detailed balance with unit sticking on RPBE//rev-vdW-DF2 run on cyclo[C(CHCH₂)CHCHCHCHCH](ads) on Ru(10-15) (remark: the same calculation in rev-vdW-DF2 missed its lab check on binding energies) finished: log10 k_des(200 °C) in s⁻¹ = -0.5, log10 k_des(300 °C) in s⁻¹ = 2.9, log10 k_des(400 °C) in s⁻¹ = 5.3
detailed balance with unit sticking on optB88-vdW//rev-vdW-DF2 run on Mo(N(CH3)2)4 adsorbed on Mo/N-terminated β-Mo2N(001) (remark: the same calculation in rev-vdW-DF2 missed its lab check on binding energies) finished: log10 k_des(200 °C) in s⁻¹ = -20.5, log10 k_des(300 °C) in s⁻¹ = -13.0, log10 k_des(400 °C) in s⁻¹ = -7.7
detailed balance with unit sticking on rev-vdW-DF2 run on CH₃CH₂CH₃ on the Mo/Si-terminated (110) surface of tetragonal MoSi₂ (remark: this method missed its lab check on binding energies) finished: log10 k_des(200 °C) in s⁻¹ = 10.4, log10 k_des(300 °C) in s⁻¹ = 11.2, log10 k_des(400 °C) in s⁻¹ = 11.7
detailed balance with unit sticking on optB88-vdW//rev-vdW-DF2 run on CH₃CH₂CHCH₂/Rh(111) (remark: the same calculation in rev-vdW-DF2 missed its lab check on binding energies) finished: log10 k_des(200 °C) in s⁻¹ = 3.7, log10 k_des(300 °C) in s⁻¹ = 6.1, log10 k_des(400 °C) in s⁻¹ = 7.7
detailed balance with unit sticking on optB88-vdW//rev-vdW-DF2 run on HMe-amd adsorbed on Si-terminated NiSi2(111), HMe-amd: N,N'-dimethylacetamidine (remark: the same calculation in rev-vdW-DF2 missed its lab check on binding energies) finished: log10 k_des(200 °C) in s⁻¹ = 3.1, log10 k_des(300 °C) in s⁻¹ = 5.7, log10 k_des(400 °C) in s⁻¹ = 7.5
detailed balance with unit sticking on rev-vdW-DF2 run on Ru(tmm)(CO)3 adsorbed on Al-terminated RuAl(100), tmm: trimethylenemethane (remark: this method missed its lab check on binding energies) finished: log10 k_des(200 °C) in s⁻¹ = 1.8, log10 k_des(300 °C) in s⁻¹ = 4.6, log10 k_des(400 °C) in s⁻¹ = 6.5
detailed balance with unit sticking on r2SCAN+rVV10//rev-vdW-DF2 run on (CH₃)₃CNH₂ adsorbate on TaSi₂(10-12), Si-terminated (remark: the same calculation in rev-vdW-DF2 missed its lab check on binding energies) finished: log10 k_des(200 °C) in s⁻¹ = 4.8, log10 k_des(300 °C) in s⁻¹ = 6.9, log10 k_des(400 °C) in s⁻¹ = 8.4
detailed balance with unit sticking on rev-vdW-DF2 run on SiFI₃ adsorbate on CoSi₂(111), Si-terminated (remark: this method missed its lab check on binding energies) finished: log10 k_des(200 °C) in s⁻¹ = 11.0, log10 k_des(300 °C) in s⁻¹ = 12.0, log10 k_des(400 °C) in s⁻¹ = 12.7
detailed balance with unit sticking on RPBE//rev-vdW-DF2 run on [CH3][N]1[SiH]2[N]([CH3])[C]12[CH3] adsorbed on Ir(111) (remark: the same calculation in rev-vdW-DF2 missed its lab check on binding energies; a pose with a barely broken bond is lower; some starts fell apart, so it may be short-lived) finished: log10 k_des(200 °C) in s⁻¹ = 0.5, log10 k_des(300 °C) in s⁻¹ = 4.2, log10 k_des(400 °C) in s⁻¹ = 6.7
detailed balance with unit sticking on r2SCAN+rVV10//rev-vdW-DF2 run on Ni(acac)2 adsorbed on Al/Ni-terminated NiAl(110), acac: acetylacetonate (remark: the same calculation in rev-vdW-DF2 missed its lab check on binding energies) finished: log10 k_des(200 °C) in s⁻¹ = -6.9, log10 k_des(300 °C) in s⁻¹ = -2.7, log10 k_des(400 °C) in s⁻¹ = 0.3
detailed balance with unit sticking on r2SCAN+rVV10//rev-vdW-DF2 run on SiClF₃* on the Si-terminated RhSi(011) surface (MnP structure type, axes b < a < c) (remark: the same calculation in rev-vdW-DF2 missed its lab check on binding energies) finished: log10 k_des(200 °C) in s⁻¹ = 12.2, log10 k_des(300 °C) in s⁻¹ = 12.7, log10 k_des(400 °C) in s⁻¹ = 13.0
detailed balance with unit sticking on rev-vdW-DF2 run on C₂H₆/Mo(111) (remark: this method missed its lab check on binding energies) finished: log10 k_des(200 °C) in s⁻¹ = 11.6, log10 k_des(300 °C) in s⁻¹ = 12.0, log10 k_des(400 °C) in s⁻¹ = 12.3
detailed balance with unit sticking on rev-vdW-DF2 run on adsorbed Si₃H₈ on the Ru/Si-terminated (110) surface of CsCl-type RuSi (remark: this method missed its lab check on binding energies; an adsorbate has partly split) finished: log10 k_des(200 °C) in s⁻¹ = -21.1, log10 k_des(300 °C) in s⁻¹ = -14.0, log10 k_des(400 °C) in s⁻¹ = -9.1
detailed balance with unit sticking on rev-vdW-DF2 run on NiCp2 adsorbed on Ni/Si-terminated NiSi(010) (axes b < a < c) (remark: this method missed its lab check on binding energies) finished: log10 k_des(200 °C) in s⁻¹ = -3.0, log10 k_des(300 °C) in s⁻¹ = 0.8, log10 k_des(400 °C) in s⁻¹ = 3.4
detailed balance with unit sticking on rev-vdW-DF2 run on CH₄ adsorbed on Ni-terminated δ-Ni₂Si(100) (axes b < a < c) (remark: this method missed its lab check on binding energies) finished: log10 k_des(200 °C) in s⁻¹ = 11.2, log10 k_des(300 °C) in s⁻¹ = 11.5, log10 k_des(400 °C) in s⁻¹ = 11.7
detailed balance with unit sticking on rev-vdW-DF2 run on CH3OH adsorbed on Si-terminated Mo5Si3(110) (remark: this method missed its lab check on binding energies) finished: log10 k_des(200 °C) in s⁻¹ = 10.7, log10 k_des(300 °C) in s⁻¹ = 11.7, log10 k_des(400 °C) in s⁻¹ = 12.3
detailed balance with unit sticking on r2SCAN+rVV10//rev-vdW-DF2 run on IrI₃ adsorbate on IrSi(011) with Si termination, indexed with axes b < a < c (remark: the same calculation in rev-vdW-DF2 missed its lab check on binding energies) finished: log10 k_des(200 °C) in s⁻¹ = -40.4, log10 k_des(300 °C) in s⁻¹ = -30.1, log10 k_des(400 °C) in s⁻¹ = -22.9
detailed balance with unit sticking on RPBE//rev-vdW-DF2 run on AlH3(N(CH3)3) adsorbed on Al/Co-terminated CoAl(110) (remark: the same calculation in rev-vdW-DF2 missed its lab check on binding energies) finished: log10 k_des(200 °C) in s⁻¹ = -8.6, log10 k_des(300 °C) in s⁻¹ = -4.1, log10 k_des(400 °C) in s⁻¹ = -1.0
detailed balance with unit sticking on r2SCAN+rVV10//rev-vdW-DF2 run on CH3 adsorbed on Pt(111) (remark: the same calculation in rev-vdW-DF2 missed its lab check on binding energies) finished: log10 k_des(200 °C) in s⁻¹ = -6.8, log10 k_des(300 °C) in s⁻¹ = -3.0, log10 k_des(400 °C) in s⁻¹ = -0.2
detailed balance with unit sticking on rev-vdW-DF2 run on Ti(CH₃)Cl₃(ads) on TiSi₂(021) (C49 structure, Si termination, a < c < b) (remark: this method missed its lab check on binding energies) finished: log10 k_des(200 °C) in s⁻¹ = 12.0, log10 k_des(300 °C) in s⁻¹ = 12.7, log10 k_des(400 °C) in s⁻¹ = 13.1
detailed balance with unit sticking on rev-vdW-DF2 run on CH₃I adsorbate on the Co/Si-terminated CoSi(100) facet (remark: this method missed its lab check on binding energies) finished: log10 k_des(200 °C) in s⁻¹ = 4.9, log10 k_des(300 °C) in s⁻¹ = 6.7, log10 k_des(400 °C) in s⁻¹ = 7.9
detailed balance with unit sticking on optB88-vdW//rev-vdW-DF2 run on surface-bound Al(CH₃)I₂ on aluminum-terminated θ-CuAl₂(001) (remark: the same calculation in rev-vdW-DF2 missed its lab check on binding energies) finished: log10 k_des(200 °C) in s⁻¹ = -3.5, log10 k_des(300 °C) in s⁻¹ = 0.1, log10 k_des(400 °C) in s⁻¹ = 2.6
detailed balance with unit sticking on r2SCAN+rVV10//rev-vdW-DF2 run on AlBrCl₂ adsorbate on Al₃Ta(110), Al-terminated (remark: the same calculation in rev-vdW-DF2 missed its lab check on binding energies) finished: log10 k_des(200 °C) in s⁻¹ = -8.5, log10 k_des(300 °C) in s⁻¹ = -4.1, log10 k_des(400 °C) in s⁻¹ = -1.0
detailed balance with unit sticking on r2SCAN+rVV10//rev-vdW-DF2 run on SiHCl3 adsorbed on Si-terminated TiSi(210) (axes b < c < a) (remark: the same calculation in rev-vdW-DF2 missed its lab check on binding energies; some starts fell apart, so it may be short-lived) finished: log10 k_des(200 °C) in s⁻¹ = 2.4, log10 k_des(300 °C) in s⁻¹ = 4.8, log10 k_des(400 °C) in s⁻¹ = 6.5
detailed balance with unit sticking on r2SCAN+rVV10//rev-vdW-DF2 run on atomic F adsorbed on N/Ti-terminated TiN(100) (remark: the same calculation in rev-vdW-DF2 missed its lab check on binding energies) finished: log10 k_des(200 °C) in s⁻¹ = -43.9, log10 k_des(300 °C) in s⁻¹ = -33.7, log10 k_des(400 °C) in s⁻¹ = -26.6
detailed balance with unit sticking on r2SCAN+rVV10//rev-vdW-DF2 run on cod adsorbed on Cu(111), cod: 1,5-cyclooctadiene (remark: the same calculation in rev-vdW-DF2 missed its lab check on binding energies) finished: log10 k_des(200 °C) in s⁻¹ = 6.8, log10 k_des(300 °C) in s⁻¹ = 8.4, log10 k_des(400 °C) in s⁻¹ = 9.5
detailed balance with unit sticking on r2SCAN+rVV10//rev-vdW-DF2 run on C2H6 adsorbed on Al/Ir-terminated IrAl(110) (remark: the same calculation in rev-vdW-DF2 missed its lab check on binding energies) finished: log10 k_des(200 °C) in s⁻¹ = 11.4, log10 k_des(300 °C) in s⁻¹ = 11.7, log10 k_des(400 °C) in s⁻¹ = 11.9
detailed balance with unit sticking on optB88-vdW//rev-vdW-DF2 run on C₂H₂(ads) on Si-terminated WSi₂(112), tetragonal phase (remark: the same calculation in rev-vdW-DF2 missed its lab check on binding energies) finished: log10 k_des(200 °C) in s⁻¹ = -5.1, log10 k_des(300 °C) in s⁻¹ = -1.2, log10 k_des(400 °C) in s⁻¹ = 1.6
detailed balance with unit sticking on RPBE//rev-vdW-DF2 run on WOF₄/W(110) (remark: the same calculation in rev-vdW-DF2 missed its lab check on binding energies) finished: log10 k_des(200 °C) in s⁻¹ = 2.7, log10 k_des(300 °C) in s⁻¹ = 5.2, log10 k_des(400 °C) in s⁻¹ = 7.0
detailed balance with unit sticking on rev-vdW-DF2 run on TiI₄* on γ-TiAl(110) with Al termination (remark: this method missed its lab check on binding energies; an adsorbed state has a lower form, perhaps behind a barrier) finished: log10 k_des(200 °C) in s⁻¹ = 7.0, log10 k_des(300 °C) in s⁻¹ = 8.6, log10 k_des(400 °C) in s⁻¹ = 9.7
detailed balance with unit sticking on optB88-vdW//rev-vdW-DF2 run on adsorbed cyclo[CH(SiCl₃)CHCHCHCH] on the Si-terminated PtSi(011) surface (axes b < a < c) (remark: the same calculation in rev-vdW-DF2 missed its lab check on binding energies) finished: log10 k_des(200 °C) in s⁻¹ = -3.4, log10 k_des(300 °C) in s⁻¹ = 0.5, log10 k_des(400 °C) in s⁻¹ = 3.2
detailed balance with unit sticking on r2SCAN+rVV10//rev-vdW-DF2 run on SiH3CH3 adsorbed on Si/Ti-terminated Ti5Si3(0001) (remark: the same calculation in rev-vdW-DF2 missed its lab check on binding energies; run without spin, with rev-vdW-DF2's change with spin added; the program warned about an electronic state) finished: log10 k_des(200 °C) in s⁻¹ = -10.9, log10 k_des(300 °C) in s⁻¹ = -6.0, log10 k_des(400 °C) in s⁻¹ = -2.6